Q: What does HSE give for Vac_{Se}⁰ (site 2 of 4) in MgPbSn4Se6 [P2/m, monoclinic] (relative to the pure elements, supercell of 24 atoms) (remark: doubtful: it includes the strain energy of another functional's geometry)?
A: The energy of formation is 2.19 eV.

Q: What does r²SCAN give for Ni_{Al} (4-fold site) in La2PdAl2 [C2/m, monoclinic] (1/12 substitution)?
A: The a-axis length is 10.94 Å, the lattice parameter b is 4.725 Å, the lattice constant c is 10.38 Å, the average nearest-neighbor distance at the 4-coordinate dopant site is 2.751 Å and the volume change per atom is -0.144 %.

Task: estimate the r²SCAN result for Ta4CdC2P [Amm2, orthorhombic].
Answer: average volume per atom 14.6 Å^3/atom

Q: What does r²SCAN give for the (001) surface of Ti2Sn [I4/mmm] (13.5 Å film)?
A: The mean density of states in a window of roughly ±0.2 eV centred on EF is 1.580 states/eV per atom.

Task: estimate the BEEF-vdW result for Si_{Ga} in Mg4Au3Ga [P4/mmm, tetragonal] (1/4 substitution) (remark: doubtful: it includes the strain energy of another functional's geometry).
Answer: substitution energy 0.73 eV

Q: What does BEEF-vdW give for Na_{Sr} in tetragonal SrCuO2 (1/8 substitution)?
A: The mean density of states in a window of roughly ±0.4 eV centred on EF is 0.316 states/eV per atom.

Task: estimate the sX-LDA result for PdAsS [P213].
Answer: theoretical energy gap 0.00 eV

Task: estimate the r²SCAN result for Nb8W2Mo(100) [C2/m, monoclinic] (11.5-Å-thick slab).
Answer: workfunction 3.71 eV